monoclinic hafnium oxide, complex formed by substitutional magnesium on the hafnium site and substitutional scandium on the hafnium site, charge 0, spin 1/2, about C1 symmetry, nucleus: O with 2 Hf at 2.01 to 2.09 Å and 1 Sc at 2.10 Å, 2.56 Å from the atom with the most spin / r2SCAN on HSE06 geometries / electric quadrupole interaction constant eQV_zz/h of O-17 0.89 MHz / N↑ − N↓ in the atom's Voronoi cell 0.074 electrons